Simulation summary

When Zn-Zr co-doped wurtzite AlN with 4.17% Zn and 4.17% Zr on the cation sites (zero stress, single Al₄₄Zn₂Zr₂N₄₈ SQS, lowest-energy unconstrained switching path found, 48 f.u. reversed) is calculated with r²SCAN+rVV10 (remark: not checked against measurements), the ferroelectric switching energy barrier is 84.2 meV per formula unit.
We ran LDA on polar orthorhombic (Pca21) Hf0.5Zr0.5O2 with Al on 6.25% of the cation sites and compensating vacancies on 1.56% of the O sites ((001) film at -1% biaxial strain, one quasi-random Hf15Zr15Al2O63 cell, lowest unconstrained path found for polarization reversal in 32 formula units) (remark: not checked against measurements) and found that its ferroelectric switching energy barrier is 30.4 meV per formula unit.
We ran PBEsol on Sc-doped wurtzite GaN with Sc on 29.2% of cation sites (zero stress, single Ga₃₄Sc₁₄N₄₈ SQS, lowest-energy unconstrained switching path found, 48 f.u. reversed) (remark: not checked against measurements) and found that its ferroelectric switching energy barrier is 81.6 meV per formula unit.
We ran r²SCAN+rVV10 on layer-ordered lanthanum-substituted ZrO₂ in the polar oIII phase (Pca2_1, 12.5 cat.% dopant filling consecutive cation planes in turn normal to a, compensated by V_O on 3.12% of the O sublattice) (no applied stress, Zr₂₈La₄O₆₂ supercell, polarity inversion in 32 f.u. via the lowest-energy unconstrained route found) (remark: not checked against measurements; a more distorted form of the stress-free polar phase is lower) and found that its ferroelectric switching energy barrier is 68.1 meV per formula unit.
We ran PBEsol on wurtzite AlN with In on 25% of the cation sites (stress-free, one quasi-random Al36In12N48 cell, uniform polarization reversal through the layered hexagonal structure) (remark: not checked against measurements) and found that its ferroelectric switching energy barrier is 300.3 meV per formula unit, its energy difference between the reversed and initial states at fixed dopant positions is 1.0 meV per formula unit and its P_s along c (ΔP/2) is 127.4 μC/cm2.
We ran r²SCAN+rVV10 on polar orthorhombic (Pca21) ZrO2 with Sc on 6.25% of the cation sites and compensating vacancies on 1.56% of the O sites ((001) film at +1% biaxial strain, one quasi-random Zr30Sc2O63 cell, uniform polarization reversal with the polar and spacer layers swapping roles) (remark: not checked against measurements) and found that its ferroelectric switching energy barrier is 31.3 meV per formula unit, its energy difference between the reversed and initial states at fixed dopant positions is 9.6 meV per formula unit and its P_s along c (ΔP/2) is 45.9 μC/cm2.
When wurtzite Al₀.₆₇Sc₀.₃₃N with Mg on 8.33% of the cation sites and O on 8.33% of the anion sites (zero external stress, single Al₂₈Sc₁₆Mg₄N₄₄O₄ SQS cell, concerted ferroelectric switching via layered hexagonal geometry) is calculated with LDA (remark: not checked against measurements), the ferroelectric switching energy barrier is 45.0 meV per formula unit and the energy difference between the reversed and initial states at fixed dopant positions is 16.2 meV per formula unit.
We ran r2SCAN on polar orthorhombic (Pca21) HfO2 with Gd on 6.25% of the cation sites and compensating vacancies on 1.56% of the O sites (stress-free, one quasi-random Hf30Gd2O63 cell, uniform polarization reversal with the polar and spacer layers swapping roles) (remark: not checked against measurements; another path to the same state is lower) and found that its ferroelectric switching energy barrier is 66.8 meV per formula unit.
When Y-doped wurtzite AlN with Y on 16.7% of cation sites (zero stress, single Al₄₀Y₈N₄₈ SQS, lowest-energy unconstrained switching path found, 48 f.u. reversed) is calculated with r²SCAN+rVV10 (remark: not checked against measurements), the ferroelectric switching energy barrier is 62.7 meV per formula unit.
When ZrO₂:Y (Pca2₁, 6.25% cation-site substitution, 1.56% of O sites vacant for charge balance) (Zr₃₀Y₂O₆₃ SQS (one configuration), (111) film strained biaxially by -1%, collective polarization reversal, anions crossing the cation planes, Pbcm-mediated) is calculated with PBEsol (remark: not checked against measurements), the ferroelectric switching energy barrier is 131.3 meV per formula unit, the energy difference between the reversed and initial states at fixed dopant positions is 5.0 meV per formula unit and the P_s along c (ΔP/2) is 65.8 μC/cm2.
We ran HSE06 on r²SCAN+rVV10 geometries on polar orthorhombic (Pca21) HfO₂ with Al on 6.25% of the cation sites and Nb on 6.25% of the cation sites (mechanically free, single SQS configuration Hf₂₈Al₂Nb₂O₆₄, uniform polarization flip, spacer layers turn polar and polar layers turn into spacers) (remark: not checked against measurements; may be too low, as this method's own top may lie elsewhere) and found that its ferroelectric switching energy barrier is 14.7 meV per formula unit.
When ZrO₂:Ba (Pca2₁, 3.12% cation-site substitution, 1.56% of O sites vacant for charge balance) (Zr₃₁BaO₆₃ SQS (one configuration), (001) film strained biaxially by -3%, collective polarization reversal, anions crossing the cation planes, Pbcm-mediated) is calculated with HSE06 on r²SCAN+rVV10 geometries (remark: not checked against measurements), the ferroelectric switching energy barrier is 113.9 meV per formula unit.
When Y-doped wurtzite Ga₀.₇₅Sc₀.₂₅N with Y on 8.33% of cation sites (zero stress, single Ga₃₂Sc₁₂Y₄N₄₈ SQS, lowest-energy unconstrained switching path found, 48 f.u. reversed) is calculated with r²SCAN+rVV10 (remark: not checked against measurements), the ferroelectric switching energy barrier is 77.5 meV per formula unit.
When wurtzite GaN with Gd on 16.7% of the cation sites ((0001) film at -1% biaxial strain, one quasi-random Ga40Gd8N48 cell, lowest unconstrained path found for polarization reversal in 48 formula units) is calculated with HSE06 on r²SCAN+rVV10 geometries (remark: not checked against measurements), the ferroelectric switching energy barrier is 90.3 meV per formula unit.
We ran HSE06 on r²SCAN+rVV10 geometries on La,Ge-codoped polar orthorhombic (Pca2_1) Hf₀.₅Zr₀.₅O₂ with La on 6.25% and Ge on 3.12% of the cation sites and compensating vacancies on 1.56% of the O sites (stress-free, one Zr₁₅Hf₁₄La₂GeO₆₃ SQS, homogeneous ferroelectric reversal, oxygen shifting across the cation planes via the Pbcm phase) (remark: not checked against measurements) and found that its ferroelectric switching energy barrier is 164.8 meV per formula unit.
We ran LDA on Hf₀.₅Zr₀.₅O₂:Si (Pca2₁, Si on 6.25% of cation sites) (stress-free, one Hf₁₅Zr₁₅Si₂O₆₄ SQS, homogeneous ferroelectric reversal, oxygen shifting across the cation planes via the Pbcm phase) (remark: not checked against measurements) and found that its ferroelectric switching energy barrier is 178.7 meV per formula unit, its energy difference between the reversed and initial states at fixed dopant positions is -3.8 meV per formula unit and its P_s along c (ΔP/2) is 79.2 μC/cm2.
When HfO₂:Ti (Pca2₁, Ti on 6.25% of cation sites) (zero stress, single Hf₃₀Ti₂O₆₄ SQS, lowest-energy unconstrained switching path found, 32 f.u. reversed) is calculated with r2SCAN (remark: not checked against measurements), the ferroelectric switching energy barrier is 63.1 meV per formula unit.
We ran r²SCAN+rVV10 on ZrO₂:Mg (Pca2₁, 3.12% cation-site substitution, 1.56% of O sites vacant for charge balance) ((111) film, in-plane biaxial strain +2%, a single quasi-random Zr₃₁MgO₆₃ configuration, best (lowest) unconstrained path found for reversing P in 32 f.u.) (remark: not checked against measurements) and found that its ferroelectric switching energy barrier is 13.9 meV per formula unit.
We ran PBEsol on polar orthorhombic (Pca21) HfO₂ with Y on 3.12% of the cation sites and Nb on 3.12% of the cation sites (zero stress, single Hf₃₀YNbO₆₄ SQS, lowest-energy unconstrained switching path found, 32 f.u. reversed) (remark: not checked against measurements) and found that its ferroelectric switching energy barrier is 56.9 meV per formula unit.
We ran r2SCAN on HfO₂:Ca (Pca2₁, 3.12% cation-site substitution, 1.56% of O sites vacant for charge balance) (stress-free, one Hf₃₁CaO₆₃ SQS, homogeneous ferroelectric reversal, oxygen shifting across the cation planes via the Pbcm phase) (remark: not checked against measurements) and found that its ferroelectric switching energy barrier is 178.0 meV per formula unit, its energy difference between the reversed and initial states at fixed dopant positions is -0.1 meV per formula unit and its P_s along c (ΔP/2) is 67.6 μC/cm2.
When wurtzite AlN with Sc on 8.33% of the cation sites ((0001) film at 0% biaxial strain, one quasi-random Al44Sc4N48 cell, uniform polarization reversal through the layered hexagonal structure) is calculated with HSE06 on r²SCAN+rVV10 geometries (remark: not checked against measurements), the ferroelectric switching energy barrier is 375.9 meV per formula unit.
When Ca-Hf co-doped wurtzite GaN with 8.33% Ca and 8.33% Hf on the cation sites (zero external stress, single Ga₄₀Ca₄Hf₄N₄₈ SQS cell, concerted ferroelectric switching via layered hexagonal geometry) is calculated with r²SCAN+rVV10 (remark: not checked against measurements), the ferroelectric switching energy barrier is 341.0 meV per formula unit, the energy difference between the reversed and initial states at fixed dopant positions is 13.5 meV per formula unit and the P_s along c (ΔP/2) is 123.5 μC/cm2.
We ran LDA on B-doped wurtzite Al₀.₇₅Sc₀.₂₅N with B on 8.33% of cation sites (biaxially strained (+3%) (0001) film, single Al₃₂Sc₁₂B₄N₄₈ SQS, coherent polarization reversal through the layered hexagonal phase) (remark: not checked against measurements) and found that its ferroelectric switching energy barrier is 77.2 meV per formula unit and its energy difference between the reversed and initial states at fixed dopant positions is 10.7 meV per formula unit.
When ZrO₂:Gd (Pca2₁, 6.25% cation-site substitution, 1.56% of O sites vacant for charge balance) (stress-free, one Zr₃₀Gd₂O₆₃ SQS, homogeneous ferroelectric reversal, oxygen shifting across the cation planes via the Pbcm phase) is calculated with PBEsol (remark: not checked against measurements), the ferroelectric switching energy barrier is 146.6 meV per formula unit, the energy difference between the reversed and initial states at fixed dopant positions is 14.8 meV per formula unit and the P_s along c (ΔP/2) is 67.4 μC/cm2.
When Hf₀.₅Zr₀.₅O₂:Gd (Pca2₁, 6.25% cation-site substitution, 1.56% of O sites vacant for charge balance) (stress-free, single Hf₁₅Zr₁₅Gd₂O₆₃ special quasirandom structure, collective polarization reversal through the nonpolar tetragonal intermediate) is calculated with r2SCAN (remark: not checked against measurements; the tetragonal structure is distorted), the ferroelectric switching energy barrier is 50.1 meV per formula unit, the energy difference between the reversed and initial states at fixed dopant positions is 21.4 meV per formula unit and the P_s along c (ΔP/2) is 46.9 μC/cm2.
We ran r2SCAN on polar orthorhombic (Pca21) Hf0.5Zr0.5O2 with Mn on 6.25% of the cation sites and compensating vacancies on 3.12% of the O sites (stress-free, one quasi-random Hf15Zr15Mn2O62 cell, uniform polarization reversal with oxygen crossing the cation planes, through Pbcm) (remark: not checked against measurements) and found that its ferroelectric switching energy barrier is 148.2 meV per formula unit, its energy difference between the reversed and initial states at fixed dopant positions is 1.6 meV per formula unit and its P_s along c (ΔP/2) is 65.5 μC/cm2.
When polar orthorhombic (Pca21) ZrO2 with La on 12.5% of the cation sites, Ge on 6.25% of the cation sites and compensating vacancies on 3.12% of the O sites (stress-free, one quasi-random Zr26La4Ge2O62 cell, lowest unconstrained path found for polarization reversal in 32 formula units) is calculated with PBEsol (remark: not checked against measurements; the polar phase is strongly distorted; a more distorted form of the stress-free polar phase is lower), the ferroelectric switching energy barrier is 84.2 meV per formula unit.
When HfO₂:Sn (Pca2₁, Sn on 3.12% of cation sites) (mechanically free, single SQS configuration Hf₃₁SnO₆₄, uniform polarization flip, spacer layers turn polar and polar layers turn into spacers) is calculated with HSE06 on r²SCAN+rVV10 geometries (remark: not checked against measurements; may be too low, as this method's own top may lie elsewhere), the ferroelectric switching energy barrier is 37.7 meV per formula unit.
When wurtzite GaN with Zn on 25% of the cation sites and Zr on 25% of the cation sites (stress-free, one quasi-random Ga24Zn12Zr12N48 cell, lowest unconstrained path found for polarization reversal in 48 formula units) is calculated with HSE06 on r²SCAN+rVV10 geometries (remark: not checked against measurements), the ferroelectric switching energy barrier is 62.7 meV per formula unit.
When polar orthorhombic (Pca21) Hf₀.₅Zr₀.₅O₂ with La on 12.5% of the cation sites and Ta on 12.5% of the cation sites (mechanically free, single SQS configuration Hf₁₂Zr₁₂La₄Ta₄O₆₄, uniform polarization flip, spacer layers turn polar and polar layers turn into spacers) is calculated with HSE06 on r²SCAN+rVV10 geometries (remark: not checked against measurements; the polar phase is strongly distorted; the saddle didn't fully converge; the band's highest image may be no saddle), the ferroelectric switching energy barrier is 14.4 meV per formula unit.
When Hf₀.₅Zr₀.₅O₂:Mg (Pca2₁, 3.12% cation-site substitution, 1.56% of O sites vacant for charge balance) ((111) film, -3% biaxial strain, Zr₁₆Hf₁₅MgO₆₃ SQS cell, homogeneous polarization switching via the tetragonal phase) is calculated with r2SCAN (remark: not checked against measurements; the tetragonal structure is no minimum here, so the path may pass by others), the ferroelectric switching energy barrier is 28.7 meV per formula unit, the energy difference between the reversed and initial states at fixed dopant positions is 15.1 meV per formula unit and the P_s along c (ΔP/2) is 51.4 μC/cm2.
When wurtzite-structure AlN with an overall cation-site In fraction of 8.33% and the dopants placed only in every other basal plane (no applied stress, Al₄₄In₄N₄₈ supercell, polarity inversion in 48 f.u. via the lowest-energy unconstrained route found) is calculated with LDA (remark: not checked against measurements), the ferroelectric switching energy barrier is 96.3 meV per formula unit.